Calculated properties

When tetragonal Ba₂O₆SnZr [No. 123] is calculated with SevenNet-l3i5 (machine-learned potential), the softest optical mode frequency at q = 0 (negative if unstable) is 79.41 cm^-1.
When orthorhombic C₂Cl₄N₃Sb [No. 63] is calculated with rVV10, the softest optical mode frequency at q = 0 (negative if unstable) is -79.88 cm^-1.